Computed values

| Formula | Space group | Case | Method | Remark | Result | experiment |
|---|---|---|---|---|---|---|
| EuCo6Ge6 | Cmcm | - | PBE+U | - | largest spin moment on one atom 6.660 μB | - |
| LiAg₃V₄O₁₂ | Cm | - | r²SCAN | - | largest spin moment on one atom 0.000 μB | - |
| FeRh3Pb5 | Fmmm | - | GGA-PBE | - | largest spin moment on one atom 2.430 μB | - |
| CaCr₂Ge₂O₈ | P3̄c1 | - | PBE+U | - | largest spin moment on one atom 2.870 μB | - |
| cubic KMnF₃ | - | (001) in-plane biaxial strain of +2% | GGA-PBEsol | - | largest spin moment on one atom 4.376 μB; energy relative to the unstrained cell 3.921 meV/atom; mean in-plane stress, positive in tension 2.440 GPa | unstrained KMnF3 (perovskite, Pm-3m): ordered moment = 5.1 μB (for Mn, neutron diffraction) |
| NbMoV₂Se₈ | Pmmm | - | r²SCAN | doubtful | largest spin moment on one atom 1.724 μB | - |
| TlFeF₄ | C2/c | - | PBE+U | - | largest spin moment on one atom 4.410 μB | - |
| GdMnSb₃ | Pbcm | - | PBE+U | - | largest spin moment on one atom 6.910 μB | - |